When a free-standing (001) slab of antipolar orthorhombic (Pbca) Hf0.5Zr0.5O2 with 6 cation layers (indexed with a = 10.0 Å, b = 5.2 Å, c = 5.1 Å, Hf and Zr on alternating planes, each surface with 2 × (2 F in place of one O) per 53 Å²) is calculated with r²SCAN+rVV10 (remark: not checked against measurements; the k-mesh can miss a band edge), the electron affinity (from the bulk band edge, mean of both faces) is 3.93 eV.